Simulation summary

| Crystal | Space group | System | Functional | Remark | Result | measured |
|---|---|---|---|---|---|---|
| (100) K<sub>2</sub>CrO<sub>4</sub> surface | Pnma, #62 | KO termination above K | r2SCAN meta-GGA | - | theoretical surface gap 3.34 eV | - |
| InGaZnO<sub>4</sub> | P2/m, #10 | defect pair of a zinc antisite on the gallium site and an indium-site vacancy, an ordered alloy | HSE06 hybrid DFT | Zn_Ga–v_In(-4) can rearrange into a lower defect; Zn_Ga–v_In(-4) may not be converged; Zn_Ga–v_In can rearrange into a lower defect | magnetic moment (q = -4) 0 μ_B | - |
| NpP | Fm-3m | (111) surface, ending in half a plane of P over Np | r2SCAN meta-GGA | - | surface energy σ 1.49 J/m^2 | - |
| Rb3Cr(OH)6 | R-3c | (01-12) surface, ending in half a plane of Rb over H, from the bulk band edges | HSE06 hybrid DFT | - | electron affinity -0.19 eV | - |
| brezinaite (Cr<sub>3</sub>S<sub>4</sub>) | C2/m, #12 | (001) face, a half layer of Cr termination above S | r2SCAN meta-GGA | - | work function φ 5.53 eV | - |
| AgPtO<sub>2</sub> | P2/m, #10 | oxygen-site vacancy, site 2m at 0.27 0 0.37 | r²SCAN with HSE06 band edges | - | PL band width W(300 K) for hole capture by the -1 state 0.28 eV | - |
| AlF3 | P4/nmm | F vacancy, site 8j at 0.12 0.12 0.09 | DD-RSH-CAM | - | E(0/+) - E<sub>VBM</sub> 11.32 eV; E<sub>CBM</sub> - E(0/+) 3.97 eV; E(-/0) - E<sub>VBM</sub> 11.41 eV; E<sub>CBM</sub> - E(-/0) 3.88 eV | - |
| SrGeO<sub>3</sub> | P-1, #2 | aluminum substitutional on germanium, site 2i at 0.24 0.2 0.86 | r²SCAN with HSE06 band edges | - | zero-phonon energy for electron capture at a centre of charge 0 3.72 eV; Franck-Condon shift d<sub>FC</sub> for capture of an electron by a center of charge 0 1.37 eV; average vibrational quantum for electron capture by a centre of charge 0 54 meV; S (Huang–Rhys, lower bound) for e⁻ capture at q = 0 25.2; classical barrier for nonradiative electron capture in the 0 charge state 1.01 eV; emission peak energy for radiative electron capture in charge state 0 2.35 eV | - |
| CdS | P6<sub>3</sub>mc, #186 | cadmium self-interstitial, in the growth that favours it most | r²SCAN+rVV10 with HSE06 band edges | further charges may be stable | E<sub>f</sub>(q = +2, E<sub>F</sub> = E<sub>VBM</sub>) -1.39 eV; E<sub>f</sub>(q = +1, E<sub>F</sub> = E<sub>VBM</sub>) 0.37 eV; E<sub>f</sub>(q = 0, E<sub>F</sub> = E<sub>VBM</sub>) 2.36 eV | - |
| (010) double perovskite Ca<sub>2</sub>CrSbO<sub>6</sub> surface | - | 2 O termination above Ca, from the bulk band edges | HSE06 hybrid DFT | - | electron affinity 3.30 eV | - |
| (311) V<sub>2</sub>O<sub>5</sub> surface | C2/m, #12 | O termination above V and O, from the bulk band edges | r2SCAN meta-GGA | - | electron affinity 6.57 eV | V2O5 (Pmmn): electron affinity = 6.46 eV |
| scheelite SrWO<sub>4</sub> | - | tungsten antisite on the strontium site | r²SCAN with HSE06 band edges | - | number of unpaired electrons (q = -2) 0.00 | - |
| Tb<sub>3</sub>Cu<sub>3</sub>Sb<sub>4</sub> | I-43d, #220 | magnesium substitutional on copper, in the growth that favours it most | r²SCAN with HSE06 band edges | further charges may be stable | E<sub>f</sub>(q = +1, E<sub>F</sub> = E<sub>VBM</sub>) 1.73 eV; E<sub>f</sub>(q = 0, E<sub>F</sub> = E<sub>VBM</sub>) 2.30 eV | - |
| Cr<sub>5</sub>Ge<sub>3</sub> | I4/mcm, #140 | dilute-limit Ir incorporation | r2SCAN meta-GGA | it replaces Ge; with a chemical potential of -0.03 eV for the replaced atom | solution energy relative to the elemental solute -1.17 eV | - |
| chalcopyrite CdSiP<sub>2</sub> | - | cadmium antisite on the phosphorus site | DD-RSH-CAM | further charges may be stable | zero-phonon line for hole capture in charge state 0 1.36 eV; reorganization energy for hole capture by the q = 0 defect 0.23 eV; mean energy of the phonons coupled to hole capture by a centre of charge 0 28 meV; lower-bound Huang-Rhys factor for capture of a hole by the defect with charge 0 8.2; classical barrier ΔE<sub>b</sub> for non-radiative hole capture in the 0 charge state 1.41 eV; PL band maximum ħω_max for radiative capture of a VBM hole in charge state 0 1.14 eV | - |
| (041) BaVN<sub>2</sub> surface | Cmce, #64 | Ba termination above a half layer of N and 2 N | r2SCAN meta-GGA | - | azimuthally averaged tensile surface stress 0.1 N/m | - |
| 3R-WS<sub>2</sub> | R3m, #160 | nitrogen substitutional on sulfur, site 3a at 0 0 0.25, in the growth that favours it most | r²SCAN+rVV10 with HSE06 band edges | - | E<sub>f</sub>(q = 0, E<sub>F</sub> = E<sub>VBM</sub>) 1.48 eV; E<sub>f</sub>(q = -1, E<sub>F</sub> = E<sub>VBM</sub>) 1.57 eV | - |
| Al<sub>2</sub>BiSb | I-42d, #122 | bismuth-site vacancy | r²SCAN+rVV10 with HSE06 band edges | further charges may be stable | E(-/+) - E<sub>VBM</sub> 0.47 eV; E<sub>CBM</sub> - E(-/+) 0.80 eV; E(3-/-) - E<sub>VBM</sub> 0.74 eV; E<sub>CBM</sub> - E(3-/-) 0.53 eV | - |
| (100) half-Heusler MnAuSn surface | - | a half layer of Au termination above MnSn | r2SCAN meta-GGA | - | work function φ 4.43 eV | - |
| K2LiGaF6 | Fm-3m | interstitial F | r²SCAN with HSE06 band edges | - | zero-phonon energy for electron capture at a centre of charge 0 5.45 eV; Franck-Condon shift d<sub>FC</sub> for capture of an electron by a center of charge 0 2.73 eV; average vibrational quantum for electron capture by a centre of charge 0 50 meV; classical barrier for nonradiative electron capture in the 0 charge state 0.68 eV; emission peak energy for radiative electron capture in charge state 0 2.72 eV; photoluminescence linewidth at 300 K for recombination of a conduction-band electron with the defect in charge state 0 1.01 eV | - |
| 4H-SiC | - | defect pair of a carbon antisite on the silicon site and fluorine in an interstitial position | r2SCAN meta-GGA | C_Si–F_i can rearrange into a lower defect | complex binding energy for C<sub>Si</sub><sup>0</sup> + F<sub>i</sub><sup>-</sup> → (C<sub>Si</sub>–F<sub>i</sub>)<sup>-</sup> (> 0 is attractive) -0.18 eV | - |
| (110) GaAlTe<sub>3</sub> surface | Cc, #9 | Te termination above Ga and, on the other side, Te termination above Te and Ga | r²SCAN+rVV10 | - | average surface energy 0.61 J/m^2; isotropic part of the mean tensile surface stress 0.2 N/m | - |
| MgO | Fm-3m, #225 | silver in an interstitial position, in the growth that favours it most | r²SCAN with HSE06 band edges | - | E<sub>f</sub>(q = +3, E<sub>F</sub> = E<sub>VBM</sub>) 5.08 eV; E<sub>f</sub>(q = +2, E<sub>F</sub> = E<sub>VBM</sub>) 5.53 eV; E<sub>f</sub>(q = +1, E<sub>F</sub> = E<sub>VBM</sub>) 6.68 eV; E<sub>f</sub>(q = 0, E<sub>F</sub> = E<sub>VBM</sub>) 12.33 eV; E<sub>f</sub>(q = -1, E<sub>F</sub> = E<sub>VBM</sub>) 18.63 eV | - |
| In<sub>2</sub>Te<sub>5</sub>(I) | - | - | r²SCAN+rVV10 | - | In–Te nearest-neighbor distance 2.75 Å; closest Te–Te contact distance 2.91 Å | - |
| CaFeOSe | Cmc21 | (130) surface, ending in O over Fe, from the bulk band edges | HSE06 hybrid DFT | - | electron affinity 2.21 eV | - |
| baddeleyite-type HfO<sub>2</sub> | - | defect pair of a tin substitutional on hafnium and a tungsten substitutional on hafnium | HSE06 hybrid DFT | - | metastable E(-/0) - E<sub>VBM</sub> 4.67 eV; metastable E<sub>CBM</sub> - E(-/0) 1.02 eV; metastable E(2-/-) - E<sub>VBM</sub> 4.30 eV; metastable E<sub>CBM</sub> - E(2-/-) 1.38 eV | - |
| (001) NdMgSn surface | I4/mmm, #139 | Nd termination above Sn | r2SCAN meta-GGA | - | outward relaxation of surface Nd atoms relative to the slab center -0.09 Å | - |
| Cd2ZnSe2S | Cmc21 | Se on S's site, in the growth that favours it most | r²SCAN+rVV10 with HSE06 band edges | Its formation energy is below zero at every Fermi level, so either the crystal takes up this defect in bulk, or a competing phase that would limit it isn't listed | E<sub>form</sub> (E<sub>F</sub> at midgap) -0.13 eV | - |
| La5Si4 | P41212 | (001) surface, ending in Si over La | r2SCAN meta-GGA | - | work function φ 2.84 eV | - |
| In<sub>4</sub>As<sub>3</sub>P | Pmm2, #25 | magnesium substitutional on indium, site 1b at 0 0.5 0.02 | HSE06 hybrid DFT | - | E(-/0) - E<sub>VBM</sub> 0.02 eV; E<sub>CBM</sub> - E(-/0) 0.62 eV | - |
| Li<sub>3</sub>SbO<sub>4</sub> | P2/c, #13 | oxygen self-interstitial | r²SCAN with HSE06 band edges | further charges may be stable | zero-phonon energy for electron capture at a centre of charge +1 3.24 eV; Franck-Condon shift d<sub>FC</sub> for capture of an electron by a center of charge +1 1.35 eV; emission peak energy for radiative electron capture in charge state +1 1.89 eV; photoluminescence linewidth at 300 K for recombination of a conduction-band electron with the defect in charge state +1 0.88 eV | - |
| Sc5Ge4 | Pnma | (100) surface, ending in 2 Sc over Ge | r2SCAN meta-GGA | - | azimuthally averaged tensile surface stress -0.1 N/m | - |